First-principles data

crystal & space group & system & theory & remark & core-level Si 2p binding-energy shift (relative to the same site in the perfect crystal) [eV] & core-level Si 2p binding-energy shift (relative to the mean over Si's sites in the perfect crystal) [eV] & initial-state part of the Si 2p shift (relative to the same site in the perfect crystal) [eV] & final-state (screening) part of the Si 2p shift (relative to the same site in the perfect crystal) [eV] \\
\hline
4H-SiC & P63mc & Be on C's site, 4H polytype, charge +4, on the C site with 4 Si at 1.89 Å, atom: Si with 3 C at 1.82 to 1.89 Å and 1 Be at 2.32 Å, 2.1 Å from the defect & r²SCAN ΔSCF & such values missed their lab check; the frozen core may make Si's shifts 10 to 20% too large & 1.85 & 1.87 & 2.24 & -0.39 \\